Computed values

Crystal; Symmetry; Method; V/N [Å^3/atom]
BaBiScHfO6; F-43m; DFT-r2SCAN; 14.0
V2CoB6; P6/mmm; DFT-PBE; 7.8